Computed values

| Compound | Symmetry | Theory | Result |
|---|---|---|---|
| rhombohedral Sr<sub>3</sub>LaMn<sub>2</sub>Ti<sub>2</sub>O<sub>12</sub> | #166 | r²SCAN+U | m<sub>h</sub> (∥ ab) 1.2 m_e; effective hole mass along the crystallographic c axis 1.2 m_e |
| orthorhombic Y<sub>6</sub>RhTe<sub>2</sub> | #62 | r²SCAN+rVV10 | mean atomic volume 28 Å³ per atom |
| Sr2ZnPdO5 | Cmc21 | r2SCAN meta-GGA | K<sub>0</sub> 84 GPa |
| C4H8N2O4 | Pbca | r²SCAN+rVV10 | theoretical band gap E<sub>g</sub> 5.2 eV |
| SrRhSn5 | P4/mmm | r2SCAN meta-GGA | wavelength of the reflectance dip 400 nm; reflectance R(λ<sub>dip</sub>) 56 % |
| orthorhombic YVIr<sub>2</sub>Sb<sub>2</sub> | #31 | r²SCAN + spin-orbit coupling | spin-splitting energy ΔE (VB) 5 meV; spin-splitting coefficient α<sub>VB</sub> 0.10 eV Å; spin-orbit-induced spin splitting in the conduction band 5 meV |
| MgNiSnO4 | Imma | r²SCAN+U | CBM effective mass 0.34 m_e |
| trigonal BaFePuO<sub>6</sub> | #163 | r²SCAN+U | electron density-of-states effective mass 18 m_e; effective DOS N<sub>c</sub> (T = 300 K) 1.9e+21 cm^-3; CB1–CB2 separation within the CBM spin channel 0.00 eV; energy separation to the opposite-spin conduction band minimum 0.15 eV; effective mass (holes) 3.8 m_e; density-of-states mass m<sub>d</sub>* for holes 4.3 m_e |